DFT results

Within DFT (r2SCAN), EuCuCoP2 (I-4m2) is found to have a compression modulus of 76 GPa. Ta2V2WMn (P4mm) was studied in PET-OMat-S (machine-learned potential), where its compression modulus equals 210 GPa. HfTi2Cu3 (P-3m1) was studied in DFT-PBEsol, where its compression modulus equals 140 GPa. Within DFT-PBEsol, ZrTaNiSi3 (Amm2) is found to have a compression modulus of 155 GPa. Within DFT-PBEsol, Ca2MgSe3 (P-3m1) is found to have a compression modulus of 56 GPa. Within DFT-PBEsol, CaF2 (calcium fluoride) (Fm-3m) is found to have a compression modulus of 87 GPa. Experiment gives it a bulk modulus of 82.71 GPa (single crystal). Within SevenNet-l3i5 (machine-learned potential), La6Zn4AlIn (I4/mmm) is found to have a compression modulus of 48 GPa. Within SevenNet-l3i5+D3(BJ) (machine-learned potential), La3YO4F4 (I4mm) is found to have a compression modulus of 109 GPa. Within PET-OMAD-S (machine-learned potential), ScCuHfS4 (Imma) is found to have a compression modulus of 85 GPa. Co2PtNi (I4/mmm) was studied in DFT-PBEsol, where its compression modulus equals 243 GPa. Within hybrid DFT (HSE06), Sr2AgO4 (I4/mmm) is found to have a compression modulus of 114 GPa. Ti3WPt2 (P4/mmm) was studied in DFT-PBEsol, where its compression modulus equals 208 GPa. HgAlSbTe (R3m) was studied in DFT-PBEsol, where its compression modulus equals 48 GPa. Within DFT-PBEsol, Cd3ZnTeS3 (Pmm2) is found to have a compression modulus of 58 GPa. Within DFT-PBEsol, ZnAl2SnAs4 (I-42m) is found to have a compression modulus of 67 GPa. SrLa2SnO6 (R-3) was studied in SevenNet-l3i5 (machine-learned potential), where its compression modulus equals 90 GPa. Within DFT-PBEsol, YTaB4 (P6/mmm) is found to have a compression modulus of 237 GPa. Within PET-OMat-S (machine-learned potential), Mg4Pt3AuAl2 (C2) is found to have a compression modulus of 93 GPa. Within MACE-MPA-0 (machine-learned potential), Rb2NbMnF6 (Fm-3m) is found to have a compression modulus of 72 GPa. MgZrIrIn (F-43m) was studied in hybrid DFT (HSE06), where its compression modulus equals 144 GPa. Within DFT-PBEsol, TaRhNi2 (P4/mmm) is found to have a compression modulus of 260 GPa. Within AFQMC, sphalerite zinc telluride is found to have a compression modulus of 49 GPa. In experiments on ZnTe (F-43m), the bulk modulus is 51 GPa (cubic ZnS type, mean cation polyhedral modulus, equals crystal's by symmetry). Within MACE-MPA-0 (machine-learned potential), GaPOS3 (P1) is found to have a compression modulus of 20 GPa. Within DFT (LDA), LuInB2O6 (R-3) is found to have a compression modulus of 176 GPa. SrIr2Si2 (I4/mmm) was studied in PET-OMAD-S (machine-learned potential), where its compression modulus equals 115 GPa. Rb2NaRhBr6 (P-3m1) was studied in DFT-PBEsol, where its compression modulus equals 9 GPa. La2AlSn (Amm2) was studied in hybrid DFT (HSE06), where its compression modulus equals 55 GPa. Within DFT-PBEsol, Au3In (Pm-3m) is found to have a compression modulus of 142 GPa. Within DFT-PBEsol, LaRu2SiAs (I4mm) is found to have a compression modulus of 141 GPa. Within PET-OMat-S (machine-learned potential), Be2CuInTe4 (I-42m) is found to have a compression modulus of 49 GPa. Within DFT-PBEsol, Ta3Ru (Fm-3m) is found to have a compression modulus of 245 GPa. SrIrZn2 (R3m) was studied in hybrid DFT (HSE06), where its compression modulus equals 63 GPa.